{"compound": "2H-tungsten(IV) selenide", "space_group": "P63/mmc", "system": "Pb substituting for W", "method": "DD-RSH-CAM", "minimum Pb–Se interatomic distance in charge state +1 [Å]": 2.70, "displacement of Pb from the lattice site in charge state +1 [Å]": 0.10, "minimum Pb–Se interatomic distance in charge state 0 [Å]": 2.70, "displacement of Pb from the lattice site in charge state 0 [Å]": 0.08, "minimum Pb–Se interatomic distance in charge state -1 [Å]": 2.68, "displacement of Pb from the lattice site in charge state -1 [Å]": 0.18}